According to DFT (r2SCAN), the (100) surface of Co3ZnGa2 in P4/mmm (ending in half a plane of ZnGa2 over 3 Co) has an E_surf of 2.18 J m⁻².
At the DFT (r2SCAN) level, the (001) surface of V7Al45 in C2/m (ending in half a plane of Al over Al and Al) shows an E_surf of 1.52 J m⁻².
According to r²SCAN+rVV10, orthorhombic Cs3AsSe4 (001) in Pnma, #62 (terminated by Se over 2 Cs) has a Se surface-atom displacement along the outward normal, referenced to the slab center of 0.09 Å.
At the r²SCAN+rVV10 with HSE06 band edges level, Zn on Te's site in ZnBeTe2 in Pmn21 (site 2a at 0 0.86 0.23, in the growth that favours it most) shows a formation energy at the VBM for charge state +2 of 2.04 eV, a formation energy at the VBM for charge state +1 of 2.38 eV, a formation energy at the VBM for charge state 0 of 3.18 eV, a formation energy at the VBM for charge state -1 of 4.52 eV, a formation energy at the VBM for charge state -2 of 6.30 eV and a formation energy at the VBM for charge state -3 of 9.09 eV.
According to r²SCAN+rVV10 with HSE06 band edges, an In vacancy in tetragonal In2CdGeAs4 in I-42m, #121 (in the growth that favours it most) (remark: further charges may be stable) has a defect formation energy at mid-gap of 2.08 eV.
According to r²SCAN+rVV10, a neutral In vacancy in TlSe-type In0.5Ga0.5Te (In-rich) (remark: Another defect let the crystal relax to a form that is 18 meV per atom lower, so the crystal is unstable at 0 K, and these numbers are for the undistorted form) has an E_f (unrelaxed) of 0.48 eV.
According to DFT (r2SCAN), orthorhombic Sn2Pt2VSc (011) in Pmn2_1, #31 (terminated by ScPt0.5 (out of ScPtSn) over Sn, from the bulk band edges) has an electron affinity χ of 2.97 eV.
At the DFT (r2SCAN) level, rhombohedral Al7Cu2Ca3 (01-12) in R-3m, #166 (terminated by 2 Al over Cu) shows a scalar surface stress ½ Tr f (positive if tensile) of 1.0 N/m.
According to hybrid DFT (HSE06), tetragonal SnHgAg2S4 (110) in I-42m, #121 (terminated by half a layer of Ag over S, from the bulk band edges) has an electron affinity χ of 5.83 eV.
According to hybrid DFT (HSE06), Co substituting for Mo in monoclinic MoCaSr2O6 in P2_1/c, #14 has an E(2-/3-) - E_VBM of 2.85 eV and an E_CBM - E(2-/3-) of 0.94 eV.
According to hybrid DFT (HSE06), F on C's site in 4H-SiC in P63mc (site 2b at 1/3 2/3 0.44) (remark: further charges may be stable) has an E(3+/+) - E_VBM of 1.23 eV, an E_CBM - E(3+/+) of 1.91 eV, an E(+/0) - E_VBM of 2.85 eV and an E_CBM - E(+/0) of 0.29 eV.
At the r²SCAN with HSE06 band edges level, interstitial H in Ag7PS6 in P213 shows an E(+/-) - E_VBM of 1.48 eV and an E_CBM - E(+/-) of 0.48 eV.
At the r²SCAN with HSE06 band edges level, a N vacancy in tetragonal Ca2GeSiN4 in I-4, #82 (remark: further charges may be stable) shows an E(3+/2+) - E_VBM of 0.76 eV, an E_CBM - E(3+/2+) of 4.24 eV, an E(2+/+) - E_VBM of 0.99 eV, an E_CBM - E(2+/+) of 4.02 eV, an E(+/0) - E_VBM of 3.14 eV and an E_CBM - E(+/0) of 1.87 eV.
At the DFT (r2SCAN) level, hexagonal CsV3O12Se2 (10-10) in P6_3, #173 (terminated by O over half a layer of O, half a layer of O and CsVSe) shows an ESS − EV (filled surface states) of 0.57 eV, an E_CBM − ESS (lowest unoccupied surface state) of 0.94 eV and a scalar surface stress ½ Tr f (positive if tensile) of 0.3 N/m.
According to r²SCAN with HSE06 band edges, Mg vacancy in Mg2C3 in Pnnm (in the growth that favours it most) has a defect formation energy at mid-gap of 3.10 eV.
According to DFT (r2SCAN), monoclinic Gd3ONSe2 (100) in C2/m, #12 (terminated by Se over Gd, from the bulk band edges) has an electron affinity χ of 4.34 eV.